Calculated properties

When β-Ga2O3 (C2/m) with substitutional Ta_Ga at a concentration of 1.6×10²¹ cm⁻³ (4.17% of Ga sites) (periodic neutral impurity centers of C1h symmetry, 6 O in the first coordination shell, pristine r2SCAN lattice vectors, non-SOC calculation) is calculated with HSE06 on r²SCAN geometries (remark: not checked against measurements), the mean energy of the majority-spin Ta d level in the conduction band above the valence band edge is 6.01 eV, the E_min(Ta d, majority spin, CB) − E_VBM is 5.94 eV, the top of the spin-majority Ta d-derived band in the CB, measured from the VBM is 6.09 eV, the electron filling of the spin-majority Ta d-derived level in the conduction band is 0.0 % and the Ta site-projected fraction of the majority-channel Ta d-like CB states is 73 %.